Calculated properties

Task: estimate the LDA result for Hf3PdCoAgAl3 in P-6 (remark: doubtful: it includes the strain energy of another functional's geometry).
Answer: formation energy -0.54 eV/atom

Q: What does r²SCAN+D3(BJ) give for PbIBr2 in C2/m?
A: The formation energy is -0.64 eV/atom.

Q: What does PBEsol+D3(BJ)-ATM give for CuGaU in P6$_3$/mmc, #194?
A: The formation energy is -0.02 eV/atom.

Task: estimate the MACE-MPA-0 (machine-learned potential) result for BaPb$_5$ in P6/mmm, #191.
Answer: formation energy -0.22 eV/atom

Q: What does PBEsol give for Y2Ag2In3 in C2/m?
A: The formation energy is -0.40 eV/atom.

Q: What does PET-OMat-S (machine-learned potential) give for AuSc$_4$Zr in P4/mmm, #123?
A: The formation energy is -0.24 eV/atom.

Q: What does WC give for NiPtSi$_2$Zr$_2$ in R3m, #160 (remark: doubtful: it includes the strain energy of another functional's geometry)?
A: The formation energy is -0.94 eV/atom.

Q: What does SevenNet-0 (machine-learned potential) give for Rh3PtAl4 in Pmmm (remark: doubtful: it relaxed to a cell whose proportions differ from the given one's by over 8%)?
A: The formation energy is -1.09 eV/atom.